Compound & Case & Method & Remark & E$_{vac}$ − E$_F$ [eV] \\
\hline
SrZrTe6 & sheet, +3.6% biaxial strain in its plane & PBE & doubtful & 4.6 \\
tin vanadium sulfide (SnVS$_4$) & two-dimensional structure & r²SCAN & - & 6.4 \\
TiSSe & two-dimensional structure, uniaxial strain of -1.2% in the sheet plane, transverse to the shortest primitive vector & PBEsol & - & 5.5 \\
titanium diselenide & two-dimensional structure, with the lattice vectors of GeSe$_2$ & PBE+SOC & - & 5.3 \\